Relaxed structures from a DFT study of the reaction TiCl4* → TiCl3* + Cl* on Si-terminated C54-TiSi2(111) precovered with 5.9 I per nm²

They can include metastable forms and reference structures, such as a clean host or a free molecule. Learned potentials proposed many of the starting structures, and made any amorphous part.

A slab (I8Si48Ti24), relaxed in rev-vdW-DF2 with the first 30 atoms held:
80
Lattice="11.8869 0 0 -3.2621 11.4608 0 0 0 27.5" pbc="T T F"
Si 0.07 2.651 6
Si 6.014 2.651 6
Si 2.945 6.471 6
Si 8.889 6.471 6
Si -0.123 10.292 6
Si 5.82 10.292 6
Si 3.042 1.896 6.934
Si 8.986 1.896 6.934
Si -0.026 5.716 6.934
Si 5.917 5.716 6.934
Si 2.849 9.536 6.934
Si 8.792 9.536 6.934
Ti 5.072 0.384 7.256
Ti 11.016 0.384 7.256
Ti 2.004 4.204 7.256
Ti 7.947 4.204 7.256
Ti -1.065 8.024 7.256
Ti 4.879 8.024 7.256
Ti -0.968 3.448 8.19
Ti 4.975 3.448 8.19
Ti 1.907 7.269 8.19
Ti 7.85 7.269 8.19
Ti -1.162 11.089 8.19
Ti 4.782 11.089 8.19
Si 1.062 1.936 8.512
Si 7.005 1.936 8.512
Si 3.937 5.757 8.512
Si 9.88 5.757 8.512
Si 0.868 9.577 8.512
Si 6.812 9.577 8.512
Si 3.963 1.218 9.431
Si 9.91 1.217 9.425
Si 0.901 5.037 9.444
Si 6.851 5.032 9.446
Si -2.162 8.876 9.428
Si 3.784 8.851 9.438
Si 2.93 3.464 9.73
Si 8.837 3.472 9.704
Si -0.185 7.303 9.726
Si 5.793 7.268 9.716
Si 2.686 11.113 9.716
Si 8.668 11.113 9.726
Si -0.022 2.736 10.516
Si 2.86 6.521 10.499
Si 8.78 6.53 10.54
Si 5.733 10.362 10.495
Si 5.917 2.649 10.626
Si -0.195 10.305 10.647
Ti 1.969 1.146 11.106
Ti 7.975 1.159 11.1
Ti -1.073 5.004 11.095
Ti 4.871 4.955 11.127
Ti 1.847 8.788 11.097
Ti 7.724 8.793 11.078
Ti 4.972 0.376 11.985
Ti 10.922 0.412 11.981
Ti 7.83 4.149 11.982
Ti 1.916 4.239 11.969
Ti -1.143 8.049 12.019
Ti 4.833 8.031 11.968
Si 9.874 2.714 12.134
Si -2.263 10.305 12.14
Si 3.86 2.654 12.162
Si 0.842 6.526 12.219
Si 6.813 6.503 12.177
Si 3.718 10.321 12.221
Si 6.073 10.065 12.838
Si 0.299 2.443 12.873
Si 3.196 6.288 12.852
Si 9.096 6.298 12.944
Si 5.922 2.954 13.242
Si -0.249 10.75 13.252
I 0.107 7.656 14.619
I 2.976 11.306 14.599
I 1.418 3.693 14.836
I 9.008 4.3 14.799
I 4.429 7.418 14.873
I 7.236 11.197 14.863
I 5.295 3.417 15.685
I -0.809 11.284 15.692
